Calculated properties

Within r2SCAN, the undissociated screw dislocation in InP (space group F-43m) (Burgers vector 1/2⟨110⟩, line along ⟨110⟩, core structure: shuffle set, in the middle of a six-membered ring, dipole array with cores 20 Å apart) (remark: the same calculation in HSE06 missed its lab check) is found to have a highest filled level above the bulk valence band (with a bulk gap of 1.03 eV) of 0.16 eV and a lowest empty level above the bulk valence band (with a bulk gap of 1.03 eV) of 0.83 eV.